Ta4Nb3Ni6 [R-3m]
functional: r2SCAN meta-GGA
elastic tensor component C$_{11}$: 369 GPa
elastic tensor component C$_{12}$: 157 GPa
elastic tensor component C$_{13}$: 144 GPa
elastic tensor component C$_{33}$: 379 GPa
elastic tensor component C$_{44}$: 80.7 GPa
elastic tensor component C$_{14}$: 2.4 GPa

C$_{6}$H$_{6}$N$_{4}$O$_{8}$ [P$\bar{1}$]
functional: r²SCAN+rVV10
elastic tensor component C$_{11}$: 36.3 GPa
elastic tensor component C$_{12}$: 14.6 GPa
elastic tensor component C$_{13}$: 5.3 GPa
elastic tensor component C$_{22}$: 34.1 GPa
elastic tensor component C$_{23}$: 15.3 GPa
elastic tensor component C$_{33}$: 28.9 GPa

BiVO$_{4}$ [Pnna]
functional: r2SCAN meta-GGA
remark: elastically unstable
elastic tensor component C$_{44}$: 51.9 GPa
elastic tensor component C$_{55}$: -8.9 GPa
elastic tensor component C$_{66}$: 27.8 GPa

Hf$_{2}$ZrNiIr$_{2}$Al$_{3}$ [Amm2]
functional: r2SCAN meta-GGA
elastic tensor component C$_{11}$: 195 GPa
elastic tensor component C$_{12}$: 155 GPa
elastic tensor component C$_{13}$: 158 GPa
elastic tensor component C$_{22}$: 266 GPa
elastic tensor component C$_{23}$: 102 GPa
elastic tensor component C$_{33}$: 264 GPa

La3Ni2IrZn3 [P-62m]
functional: r2SCAN meta-GGA
elastic tensor component C$_{11}$: 103 GPa
elastic tensor component C$_{12}$: 58.2 GPa
elastic tensor component C$_{13}$: 68.8 GPa
elastic tensor component C$_{33}$: 123 GPa
elastic tensor component C$_{44}$: 37.6 GPa

Sr$_{2}$Mg$_{3}$Al [R$\bar{3}$m]
functional: r2SCAN meta-GGA
elastic tensor component C$_{11}$: 62.1 GPa
elastic tensor component C$_{12}$: 18.2 GPa
elastic tensor component C$_{13}$: 15.1 GPa
elastic tensor component C$_{33}$: 63.4 GPa
elastic tensor component C$_{44}$: 21.2 GPa
elastic tensor component C$_{14}$: 4.7 GPa

Ta$_{4}$CoAl [P4/mcc]
functional: r2SCAN meta-GGA
elastic tensor component C$_{11}$: 327 GPa
elastic tensor component C$_{12}$: 161 GPa
elastic tensor component C$_{13}$: 113 GPa
elastic tensor component C$_{33}$: 394 GPa
elastic tensor component C$_{44}$: 105 GPa
elastic tensor component C$_{66}$: 110 GPa

Ni$_{9}$IrPt$_{2}$ [P4/mmm]
functional: r2SCAN meta-GGA
elastic tensor component C$_{11}$: 319 GPa
elastic tensor component C$_{12}$: 181 GPa
elastic tensor component C$_{13}$: 184 GPa
elastic tensor component C$_{33}$: 318 GPa
elastic tensor component C$_{44}$: 122 GPa
elastic tensor component C$_{66}$: 119 GPa

Ba2Sr2La2Cu6O13 [Fmm2]
functional: r2SCAN meta-GGA
elastic tensor component C$_{11}$: 222 GPa
elastic tensor component C$_{12}$: 95.3 GPa
elastic tensor component C$_{13}$: 63.0 GPa
elastic tensor component C$_{22}$: 207 GPa
elastic tensor component C$_{23}$: 58.9 GPa
elastic tensor component C$_{33}$: 159 GPa

double perovskite Sr$_{2}$CuWO$_{6}$
functional: r2SCAN meta-GGA
elastic tensor component C$_{11}$: 269 GPa
elastic tensor component C$_{12}$: 88.4 GPa
elastic tensor component C$_{13}$: 102 GPa
elastic tensor component C$_{33}$: 173 GPa
elastic tensor component C$_{44}$: 47.4 GPa
elastic tensor component C$_{66}$: 75.0 GPa

TiAu4Zn [C2/m]
functional: r2SCAN meta-GGA
elastic tensor component C$_{11}$: 227 GPa
elastic tensor component C$_{12}$: 145 GPa
elastic tensor component C$_{13}$: 123 GPa
elastic tensor component C$_{22}$: 160 GPa
elastic tensor component C$_{23}$: 133 GPa
elastic tensor component C$_{33}$: 173 GPa

AgCr$_{2}$Se$_{4}$ [Fd$\bar{3}$m]
functional: r2SCAN meta-GGA
elastic tensor component C$_{11}$: 87.4 GPa
elastic tensor component C$_{12}$: 64.0 GPa
elastic tensor component C$_{44}$: 19.0 GPa

ZnSnSbAs [I2$_{1}$2$_{1}$2$_{1}$]
functional: r²SCAN+rVV10
elastic tensor component C$_{44}$: 38.4 GPa
elastic tensor component C$_{55}$: 39.1 GPa
elastic tensor component C$_{66}$: 40.5 GPa

α-P3N5 [C2/c]
functional: r2SCAN meta-GGA
elastic tensor component C$_{11}$: 312 GPa
elastic tensor component C$_{12}$: 107 GPa
elastic tensor component C$_{13}$: 88.8 GPa
elastic tensor component C$_{22}$: 214 GPa
elastic tensor component C$_{23}$: 126 GPa
elastic tensor component C$_{33}$: 238 GPa

VRhSb [F$\bar{4}$3m]
functional: r2SCAN meta-GGA
elastic tensor component C$_{11}$: 202 GPa
elastic tensor component C$_{12}$: 115 GPa
elastic tensor component C$_{44}$: 47.2 GPa

Zr$_{4}$AsTe$_{5}$ [C2/m]
functional: r²SCAN+rVV10
elastic tensor component C$_{44}$: 45.4 GPa
elastic tensor component C$_{55}$: 31.0 GPa
elastic tensor component C$_{66}$: 32.9 GPa
elastic tensor component C$_{15}$: 7.4 GPa
elastic tensor component C$_{25}$: -7.6 GPa
elastic tensor component C$_{35}$: -7.4 GPa

SrNi$_{6}$Ge$_{4}$ [P$\bar{6}$m2]
functional: r2SCAN meta-GGA
elastic tensor component C$_{11}$: 217 GPa
elastic tensor component C$_{12}$: 113 GPa
elastic tensor component C$_{13}$: 106 GPa
elastic tensor component C$_{33}$: 213 GPa
elastic tensor component C$_{44}$: 61.0 GPa

In4Sn [C2/m]
functional: r2SCAN meta-GGA
remark: elastically unstable
elastic tensor component C$_{11}$: 54.8 GPa
elastic tensor component C$_{12}$: 39.6 GPa
elastic tensor component C$_{13}$: 30.8 GPa
elastic tensor component C$_{22}$: 49.8 GPa
elastic tensor component C$_{23}$: 41.5 GPa
elastic tensor component C$_{33}$: 52.8 GPa

K$_{4}$InCl$_{5}$ [C2/m]
functional: r²SCAN+rVV10
elastic tensor component C$_{46}$: -6.6 GPa

PdCuAu [I4mm]
functional: r2SCAN meta-GGA
elastic tensor component C$_{11}$: 198 GPa
elastic tensor component C$_{12}$: 142 GPa
elastic tensor component C$_{13}$: 162 GPa
elastic tensor component C$_{33}$: 181 GPa
elastic tensor component C$_{44}$: 86.0 GPa
elastic tensor component C$_{66}$: 63.0 GPa

K$_{2}$MoAs$_{2}$O$_{9}$ [P2$_{1}$/c]
functional: r2SCAN meta-GGA
elastic tensor component C$_{46}$: -2.2 GPa

MgAuF6 [R-3]
functional: r2SCAN meta-GGA
elastic tensor component C$_{15}$: -3.2 GPa

Ir4Ge5 [P21/m]
functional: r2SCAN meta-GGA
elastic tensor component C$_{44}$: 72.8 GPa
elastic tensor component C$_{55}$: 84.1 GPa
elastic tensor component C$_{66}$: 76.6 GPa
elastic tensor component C$_{15}$: 5.3 GPa
elastic tensor component C$_{25}$: 2.3 GPa
elastic tensor component C$_{35}$: 1.9 GPa

BiCdS$_{2}$Br [C2/m]
functional: r2SCAN meta-GGA
elastic tensor component C$_{11}$: 58.5 GPa
elastic tensor component C$_{12}$: 27.6 GPa
elastic tensor component C$_{13}$: 23.7 GPa
elastic tensor component C$_{22}$: 85.7 GPa
elastic tensor component C$_{23}$: 28.5 GPa
elastic tensor component C$_{33}$: 54.6 GPa

Sr$_{3}$In$_{2}$As$_{4}$ [C2/c]
functional: r²SCAN+rVV10
elastic tensor component C$_{46}$: -5.3 GPa

Gd$_{4}$TiO$_{4}$Se$_{4}$ [C2/m]
functional: r2SCAN meta-GGA
elastic tensor component C$_{44}$: 43.2 GPa
elastic tensor component C$_{55}$: 39.7 GPa
elastic tensor component C$_{66}$: 35.4 GPa
elastic tensor component C$_{15}$: 5.7 GPa
elastic tensor component C$_{25}$: -2.1 GPa
elastic tensor component C$_{35}$: 13.9 GPa

C$_{6}$H$_{8}$Be$_{2}$F$_{6}$N$_{4}$ [C2/c]
functional: r²SCAN+rVV10
elastic tensor component C$_{44}$: 11.9 GPa
elastic tensor component C$_{55}$: 10.2 GPa
elastic tensor component C$_{66}$: 24.4 GPa
elastic tensor component C$_{15}$: -3.6 GPa
elastic tensor component C$_{25}$: -1.9 GPa
elastic tensor component C$_{35}$: 3.6 GPa

Mo3Ir5 [Amm2]
functional: r2SCAN meta-GGA
elastic tensor component C$_{11}$: 676 GPa
elastic tensor component C$_{12}$: 197 GPa
elastic tensor component C$_{13}$: 216 GPa
elastic tensor component C$_{22}$: 650 GPa
elastic tensor component C$_{23}$: 187 GPa
elastic tensor component C$_{33}$: 607 GPa

BaEr$_{2}$Si$_{3}$O$_{10}$ [P2$_{1}$/m]
functional: r2SCAN meta-GGA
elastic tensor component C$_{44}$: 32.5 GPa
elastic tensor component C$_{55}$: 58.3 GPa
elastic tensor component C$_{66}$: 58.9 GPa
elastic tensor component C$_{15}$: -13.6 GPa
elastic tensor component C$_{25}$: 10.5 GPa
elastic tensor component C$_{35}$: -27.4 GPa

Ba$_{2}$Cd(HPO$_{4}$)$_{2}$(H$_{2}$PO$_{4}$)$_{2}$ [P2$_{1}$/c]
functional: r2SCAN meta-GGA
elastic tensor component C$_{11}$: 99.9 GPa
elastic tensor component C$_{12}$: 41.2 GPa
elastic tensor component C$_{13}$: 55.8 GPa
elastic tensor component C$_{22}$: 64.8 GPa
elastic tensor component C$_{23}$: 49.9 GPa
elastic tensor component C$_{33}$: 110 GPa

TiPd$_{5}$Al$_{4}$ [P4/mmm]
functional: r2SCAN meta-GGA
elastic tensor component C$_{11}$: 208 GPa
elastic tensor component C$_{12}$: 147 GPa
elastic tensor component C$_{13}$: 148 GPa
elastic tensor component C$_{33}$: 215 GPa
elastic tensor component C$_{44}$: 90.9 GPa
elastic tensor component C$_{66}$: 81.3 GPa

La$_{3}$Ru$_{2}$Zn$_{4}$ [C2/m]
functional: r2SCAN meta-GGA
elastic tensor component C$_{46}$: 7.4 GPa